Calculated properties

When C_i near the SiO$_{2}$/4H-SiC(1$\bar{1}$00) interface (d = 6.2 Å into 4H-SiC (interface 2), q = +2: 1 C + 2 Si bonded, q = -2: 4 Si bonded) is calculated with HSE06 (remark: one site in one model; this method missed its lab check), the (+1/0) charge transition level above the a-SiO$_{2}$ VBM is 4.01 eV and the thermodynamic transition level (+1/0), energy below the conduction band minimum of amorphous SiO$_{2}$ is 3.46 eV.
We ran HSE06 on N on O's site near the interface of SiO2 on the polar faces of Al0.25Ga0.75N (2.2 Å into the amorphous SiO2 from interface 1, the metal face, (0001), of Al0.25Ga0.75N against SiO2, at a site bonded to 2 Si) (remark: one site in one model; includes a wider rearrangement of the stack; this method missed its lab check) and found that its (0/-1) charge transition level above the a-SiO$_{2}$ VBM is 2.29 eV and its thermodynamic transition level (0/-1), energy below the conduction band minimum of amorphous SiO$_{2}$ is 5.18 eV.
We ran HSE06 on interstitial O near the interface of amorphous HfO2 on amorphous SiO2 (6.0 Å into the amorphous HfO2 from interface 1, bonded to 2 O at charge +2, bonded to 3 Hf at charge -2) (remark: one site in one model; this method missed its lab check) and found that its (+1/0) charge transition level above the a-SiO$_{2}$ VBM is 2.15 eV and its thermodynamic transition level (+1/0), energy below the conduction band minimum of amorphous SiO$_{2}$ is 5.32 eV.
When oxygen at an interstitial site near the junction of orthorhombic-phase Hf$_{0.5}$Zr$_{0.5}$O$_{2}$(100) and amorphous SiO$_{2}$ (0.4 Å into the orthorhombic Hf0.5Zr0.5O2 from interface 2, bonded to 1 Hf + 1 Si + 1 Zr at charge +2, bonded to 1 Hf + 1 Si + 1 Zr at charge -2) is calculated with HSE06 (remark: one site in one model; a metastable level; the defect moves or rebonds away from this site; this method missed its lab check), the (-1/-2) charge transition level above the a-SiO$_{2}$ VBM is 1.92 eV and the thermodynamic transition level (-1/-2), energy below the conduction band minimum of amorphous SiO$_{2}$ is 5.55 eV.
We ran HSE06 on substitutional N on the Si site near the Si(001) surface covered with SiO$_{2}$ (d = 2.9 Å into Si from interface 2, 4 bonded Si neighbours) (remark: one site in one model; this method missed its lab check) and found that its (0/-1) charge transition level above the a-SiO$_{2}$ VBM is 4.72 eV and its thermodynamic transition level (0/-1), energy below the conduction band minimum of amorphous SiO$_{2}$ is 2.75 eV.